SrZn2As2 (P4/nmm, no. 129)
functional: PBE
remark: doubtful: it includes the strain energy of another functional's geometry
heat of formation: -0.47 eV per atom

Ca4PNbS8 (C2/m, no. 12)
functional: SevenNet-l3i5 (machine-learned potential)
heat of formation: -1.24 eV per atom

SnGe4Se2Te3 (I4mm)
functional: LDA
heat of formation: -0.10 eV per atom

W3Nb3Al2C4 (P3m1, no. 156)
functional: MS2
remark: doubtful: it includes the strain energy of another functional's geometry
heat of formation: -0.20 eV per atom